1. amorphous In-Ga oxide (In:Ga = 1:1), Ga atom (bonded to 4 O; 2.99 Å from the defect) at interstitial H (charge -1; as H on metal; nearest metals Ga at 1.7 Å, In at 1.9 Å, Ga at 2.9 Å, Ga at 3.0 Å and In at 3.5 Å): r²SCAN (remark: such values missed their lab check; a learned potential made the glass; usually not the lowest form at this charge) ⁷¹Ga QCC (C_Q) 24.2 MHz, electric field gradient asymmetry parameter 0.08
2. amorphous 1:4:1 indium-gallium-zinc oxide, Ga atom (bonded to 4 O; 3.18 Å from the defect) at an O vacancy holding one H (charge +1; as H on metal; the missing O was bonded to 1 In and 3 Ga; nearest metals Ga at 1.9 Å, Ga at 2.1 Å, Ga at 2.5 Å, In at 2.5 Å and Ga at 3.2 Å): r²SCAN (remark: such values missed their lab check; a learned potential made the glass) ⁷¹Ga QCC (C_Q) 15.6 MHz, electric field gradient asymmetry parameter 0.71
3. amorphous In-Ga oxide (In:Ga = 1:2), Ga atom (bonded to 6 O at 1.89 to 2.25 Å), defect-free, quenched sample 3: r²SCAN (remark: such values missed their lab check; a learned potential made the glass) ⁷¹Ga QCC (C_Q) 18.2 MHz, electric field gradient asymmetry parameter 0.22
4. amorphous ternary oxide containing gallium and zinc in a mole ratio of 1 to 5, Ga atom (bonded to 4 O; 3.27 Å from the defect) at an O vacancy holding two H (charge 0; as two H on metals; the missing O was bonded to 1 Ga and 3 Zn; nearest metals Ga at 1.8 Å, Zn at 2.0 Å, Zn at 2.7 Å, Zn at 2.8 Å and Zn at 3.1 Å): r²SCAN (remark: such values missed their lab check; a learned potential made the glass) ⁷¹Ga QCC (C_Q) -17.5 MHz, electric field gradient asymmetry parameter 0.38
5. am-Ga2O3, Ga atom (bonded to 5 O at 1.83 to 2.01 Å), defect-free quenched configuration #5: r²SCAN (remark: such values missed their lab check; a learned potential made the glass) ⁷¹Ga QCC (C_Q) -8.4 MHz, electric field gradient asymmetry parameter 0.58
6. amorphous In-Ga-Zn oxide (In:Ga:Zn = 2:3:1), Ga atom (bonded to 4 O; 2.95 Å from the defect) at an O vacancy (charge +2; the missing O was bonded to 2 In, 1 Ga and 1 Zn; nearest metals In at 2.3 Å, Zn at 2.3 Å, In at 2.9 Å, Ga at 2.9 Å and Ga at 3.4 Å): HSE06 on r2SCAN geometries (remark: such values missed their lab check; a learned potential made the glass) ⁷¹Ga QCC (C_Q) -24.0 MHz
7. amorphous In-Ga-Zn oxide (In:Ga:Zn = 1:1:2), Ga atom (bonded to 4 O; 2.97 Å from the defect) at an O vacancy (charge +2; the missing O was bonded to 2 Ga and 1 Zn; nearest metals Zn at 2.6 Å, Ga at 2.9 Å, Ga at 3.0 Å, Zn at 3.1 Å and Zn at 3.2 Å): r²SCAN (remark: such values missed their lab check; a learned potential made the glass; includes a lasting rearrangement of the glass) ⁷¹Ga QCC (C_Q) 23.7 MHz, electric field gradient asymmetry parameter 0.12
8. amorphous ternary oxide containing indium and gallium in a mole ratio of 1 to 5, Ga atom (bonded to 4 O; 3.14 Å from the defect) at an O vacancy (charge +2; the missing O was bonded to 3 Ga; nearest metals Ga at 2.1 Å, Ga at 2.5 Å, Ga at 2.8 Å, Ga at 3.1 Å and Ga at 3.2 Å): HSE06 on r2SCAN geometries (remark: such values missed their lab check; a learned potential made the glass) ⁷¹Ga QCC (C_Q) -25.9 MHz
9. amorphous ternary oxide containing gallium and zinc in a mole ratio of 5 to 1, Ga atom (bonded to 4 O at 1.78 to 1.90 Å), defect-free quenched configuration #3: HSE06 on r2SCAN geometries (remark: such values missed their lab check; a learned potential made the glass) ⁷¹Ga QCC (C_Q) -23.4 MHz
10. amorphous 5:1:3 indium-gallium-zinc oxide, Ga atom (bonded to 4 O; 2.78 Å from the defect) at interstitial H (charge -1; as a hydroxyl; nearest metals Zn at 2.3 Å, Zn at 2.4 Å, In at 2.5 Å, Zn at 2.7 Å and Ga at 2.8 Å): r²SCAN (remark: such values missed their lab check; a learned potential made the glass; the structure isn't a minimum in HSE06; it may ionize in a larger cell; metals trap two of the electrons, and in HSE06 such forms are almost never as stable as charge +1; includes a lasting rearrangement of the glass) ⁷¹Ga QCC (C_Q) 8.0 MHz, electric field gradient asymmetry parameter 0.47
11. a-InGaZnO4 obtained at a quenching rate of 3 K ps⁻¹, Ga atom (bonded to 5 O; 3.72 Å from the defect) at interstitial H (charge -1; as a hydroxyl; nearest metals Zn at 2.5 Å, In at 2.6 Å, In at 2.7 Å, In at 2.7 Å and In at 2.7 Å): HSE06 on r2SCAN geometries (remark: such values missed their lab check; a learned potential made the glass; metals trap two of the electrons, and in HSE06 such forms are almost never as stable as charge +1; includes a lasting rearrangement of the glass) ⁷¹Ga QCC (C_Q) 23.4 MHz
12. amorphous ternary oxide containing indium and gallium in a mole ratio of 2 to 1, Ga atom (bonded to 5 O; 3.18 Å from the defect) at interstitial H (charge +1; as a hydroxyl; nearest metals In at 2.5 Å, In at 2.6 Å, In at 2.8 Å, Ga at 2.8 Å and In at 3.1 Å): HSE06 on r2SCAN geometries (remark: such values missed their lab check; a learned potential made the glass) ⁷¹Ga QCC (C_Q) 16.8 MHz